DFT results

vdW-DF predicts that an oxygen dopant on a nitrogen site (site 4 of 4) in ordered MgGe$_{0.5}$Si$_{0.5}$N$_2$ (No. 4) (1/16 substitution) (remark: doubtful: it includes the strain energy of another functional's geometry) has a substitution energy E$_{sub}$ of -0.5 eV.
r2SCAN+D3(BJ) predicts that an antimony dopant on an arsenic site (site 2 of 3) in ordered Ga$_{0.8}$Al$_{0.2}$P$_{0.4}$As$_{0.6}$ (No. 8) (1/9 substitution) (remark: doubtful: it includes the strain energy of another functional's geometry) has a substitution energy E$_{sub}$ of 0.8 eV.
r2SCAN predicts that Bi substituting for Te (next to 2 Mn and 2 Zn) in MnZn2Te3 (Cm) (1 in 18) (remark: doubtful: it includes the strain energy of another functional's geometry) has a substitution energy E$_{sub}$ of 2.3 eV.
r2SCAN gives B substituting for C in Zr2CS MAX phase (P63/mmc) (1 in 8) (remark: doubtful: it includes the strain energy of another functional's geometry) a substitution energy E$_{sub}$ of 0.6 eV.
SevenNet-0 (machine-learned potential) gives a gallium dopant on an indium site in chalcopyrite copper indium diselenide (No. 122) (1/8 substitution) a substitution energy E$_{sub}$ of -0.1 eV.
PBEsol predicts that a magnesium dopant on a titanium site in TiTaMo$_2$ (No. 225) (1/8 substitution) has a substitution energy E$_{sub}$ of 1.7 eV.
MACE-MPA-0 (machine-learned potential) predicts that a sulfur dopant on a bromine site in PbFBr (No. 129) (1/8 substitution) has a substitution energy E$_{sub}$ of 2.0 eV.
LDA predicts that P substituting for Si (site 2 of 5) in Ge3Si5 (R3m) (1 in 20) (remark: doubtful: it includes the strain energy of another functional's geometry) has a substitution energy E$_{sub}$ of 0.3 eV.
PBEsol predicts that a mercury dopant on an indium site in Sr$_2$Pd$_2$In (No. 2) (1/6 substitution) has a substitution energy E$_{sub}$ of 0.2 eV.
LAK gives O substituting for C (site 1 of 3) in Nb2CN (Pm) (1 in 6) (remark: doubtful: it includes the strain energy of another functional's geometry) a substitution energy E$_{sub}$ of -3.2 eV.
PBE gives a hafnium dopant on a scandium site (site 1 of 2) in Y$_2$Sc$_3$N$_5$ (No. 12) (1/9 substitution) (remark: doubtful: it includes the strain energy of another functional's geometry) a substitution energy E$_{sub}$ of -0.6 eV.
AM05 gives a platinum dopant on a palladium site in palladium ditelluride (No. 205) (1/8 substitution) a substitution energy E$_{sub}$ of 0.1 eV.
LDA predicts that a selenium dopant on a sulfur site in zinc-blende ZnS (1/16 substitution) has a substitution energy E$_{sub}$ of 0.7 eV.
r2SCAN predicts that a titanium dopant on a niobium site in NbW$_2$CrP$_2$ (No. 99) (1/4 substitution) (remark: doubtful: it includes the strain energy of another functional's geometry) has a substitution energy E$_{sub}$ of -0.5 eV.
rev-vdW-DF2 predicts that a silver dopant on a magnesium site (site 1 of 2) in Mg$_2$CdSnO$_4$ (No. 6) (1/8 substitution) has a substitution energy E$_{sub}$ of 4.8 eV.
PET-OMat-S (machine-learned potential) predicts that In substituting for Si in Zn2SiGeAs4 (I-4) (1 in 4) has a substitution energy E$_{sub}$ of 0.3 eV.